First-principles data

According to r²SCAN molecular dynamics, a recoiling In atom in InGaAs2 (CuAu-ordered zinc blende structure, bonded to 4 As, 144-atom cell at 0 K, kicked about 3° off [001], 50° from pointing at a bonded neighbour, on a line that passes 2.0 Å from the As atom 1.7 Å ahead) (remark: not checked against measurements; from the kinematics of one head-on collision with a free atom) has a threshold H ion energy for any lasting displacement damage of 522 eV, a threshold He ion energy for any lasting displacement damage of 138 eV, a threshold B ion energy for any lasting displacement damage of 57.2 eV, a threshold F ion energy for any lasting displacement damage of 36.9 eV, a threshold Ar ion energy for any lasting displacement damage of 23.5 eV and a threshold As ion energy for any lasting displacement damage of 18.8 eV.
According to HSE06 on r²SCAN geometries, an O atom (bonded to 2 In and 2 Ga; 3.15 Å from the defect) at an O vacancy holding one H (charge +1; as H on metal; the missing O was bonded to 4 In; nearest metals In at 2.1 Å, In at 2.1 Å, In at 2.4 Å, In at 2.5 Å and Ga at 3.4 Å) in amorphous In-Ga-O with In:Ga = 2:1 (remark: such values missed their lab check; a learned potential made the glass) has a ¹⁷O NMR quadrupolar coupling parameter C_Q of 2.13 MHz.
At the transition-state theory on RPBE with PBEsol's prefactor level, an isolated Au adatom on strained Rh(111) (in-plane ε_xx = ε_yy = −3%) (remark: not checked against measurements; only a scale, as the barrier is under 3 kT) shows a k_hop per path along the easiest direction (T = 250 °C) of 1.3e+11 s⁻¹ and a k_hop per path along the easiest direction (T = 400 °C) of 2.1e+11 s⁻¹.
At the TASK level, near-interface oxygen vacancy in a-ZrO2/a-SiO2 (d = 5.6 Å from interface 2 into a-SiO2, local coordination 2 × Si) (remark: one site in one model; includes a wider rearrangement of the stack; not converged with the cell's size; the same calculation in HSE06 missed its lab check) shows a Hubbard U of the defect level, U_eff, with q = +1 as the middle charge state of -0.41 eV.
According to HSE06, a single-atom Ti adsorbate on free-standing monolayer 2H-WS2 at −2% biaxial strain (remark: the same atoms are lower as another defect; such sites, shapes and spins missed their lab check) has a total magnetic moment (spin only) in charge state +2 of 2 μ_B, a d(Ti–S) to the nearest neighbour at q = +2 of 2.42 Å, a z(Ti) − z(outer atomic plane), charge state q = +2 of 1.58 Å, a Bader charge of the Ti atom in charge state +2 of 1.44 e, a total magnetic moment (spin only) in charge state +1 of 3 μ_B and a d(Ti–S) to the nearest neighbour at q = +1 of 2.49 Å.
According to r²SCAN, a Ga atom (bonded to 5 O; to 4 O without the defect; 3.78 Å from the defect) at an O vacancy (charge 0; the missing O was bonded to 3 In and 1 Ga; nearest metals In at 1.5 Å, In at 2.4 Å, Ga at 2.5 Å, In at 2.6 Å and In at 2.8 Å) in amorphous In-Ga-O with In:Ga = 3:1 (remark: such values missed their lab check; a learned potential made the glass; it may ionize in a larger cell; includes a lasting rearrangement of the glass) has a C_Q(⁷¹Ga) of 20.9 MHz and an asymmetry parameter of the nuclear quadrupole interaction of 0.47.
At the r²SCAN+rVV10 level, a free-standing (010) film of 10 cation layers cut from β (C2/m) Ga2O3 (indexed on a 12.2 × 3.0 × 5.8 Å cell, with 2 H2O taken up on each face per 69 Å² cell) (remark: not checked against measurements; sensitive to the arrangement of H) shows an average bond length of OH bonded to 2 cations on the surface with the higher vacuum level of 1.92 Å and a mean net charge per OH from Bader analysis (bound to 2 cations, higher-vacuum-level face) of -0.63 e.
At the r²SCAN on r²SCAN+rVV10 geometries level, an O atom (bonded to H and C, and to Zn of the surface; donating an H bond to O) of intact adsorbed EtOH on wurtzite ZnO(10-10) fluorinated to 11.9 F/nm² (adsorbate coverage of 0.75 per nm²) (remark: the surface is metastable, as it has a lower form) shows a ground-state q_Bader(O) of -1.24 e, a Bader charge of O with the core hole (hole charge included) of -0.76 e and a core-hole-induced increase in the adsorbate's Bader electron count (overestimates CT) of 0.21.
At the r²SCAN level, a Zn atom (neighbours O at 1.97, 2.04, 2.07 and 2.16 Å; H at 1.73 Å; nearest metal In at 2.99 Å; 1.52 Å from the defect) at an O vacancy holding one H (charge -1; as H on metal; the missing O was bonded to 1 In, 1 Ga and 1 Zn; nearest metals Zn at 1.5 Å, In at 2.1 Å, Ga at 2.5 Å, Zn at 3.3 Å and Zn at 3.4 Å) in amorphous multicomponent oxide with In, Ga and Zn cations in a mole ratio of 5:1:3 (remark: not checked against measurements; a learned potential made the glass; it may ionize in a larger cell; metals trap two of the electrons, and in HSE06 such forms are almost never as stable as charge +1; without the cell's charged background, about 0.2 eV higher per unit of positive charge; with the core hole its sign may differ) shows an initial-state zinc 1s core-electron binding energy minus its mean value in the film without defects of -0.25 eV and a defect-induced initial-state shift in the Zn 1s binding energy of the same atom of -0.18 eV.
According to ωB97M-V/SMD//B3LYP-D4, the first transition state in the aqueous cleavage of the Si-O bond of Si(CH3)2-O in the ring Si(CH3)2O(SiH2O) (a cluster model of a low-k organosilicate) by HF2⁻ (3 further explicit waters, etchant at 1 mol/L, associative path; at this point: Si-F forms and H transfer) has a Wiberg bond order (WBO) of the silicon–oxygen bond to the leaving group of 0.66, an intrinsic atomic orbital (IAO) charge on the Si center of 1.68 e, a leaving O atom charge (IAO) of -1.00 e and a Wiberg bond order (WBO) of the forming silicon–fluorine bond of 0.10.
According to r²SCAN+rVV10, a C atom (in C7H12NZr; bonded to 3 H and N; one of 2 alike) of the adsorbed product of the step O-Zr(C5H5)(NMe2)2* → O-ZrH(C5H5)(NMe2)* + MeN=CH2 (earlier: ZrCp(NMe2)3 binds at O-H and loses NMe2 as HNMe2) on surface-hydroxylated m-ZrO2(-111) (4.5 OH_br/nm²) (adsorbate coverage of 0.75 per nm²) (remark: the product may have lower forms) has a minimum bond distance r_min(C–H) of 1.09 Å, a largest bonded C–H distance of 1.10 Å, a bond length d(C-N) of 1.46 Å and a height above the topmost non-hydrogen atom of the adsorbate-free surface of 1.7 Å.
At the HSE06 on r²SCAN geometries level, an O atom (bonded to 3 In and 1 Zn; 3.70 Å from the defect) at an O vacancy with one H 2.7 Å away (charge -1; as H on metal; the missing O was bonded to 1 In, 1 Ga and 1 Zn; the metals nearest to the vacant site are Zn at 1.8 Å, In at 1.8 Å, In at 2.8 Å, In at 2.9 Å and Ga at 3.1 Å) in amorphous In-Ga-Zn oxide (In:Ga:Zn = 4:2:3) (remark: such values missed their lab check; a learned potential made the glass; metals trap two of the electrons, and in HSE06 such forms are almost never as stable as charge +1) shows a ¹⁷O NMR quadrupolar coupling parameter C_Q of 2.24 MHz.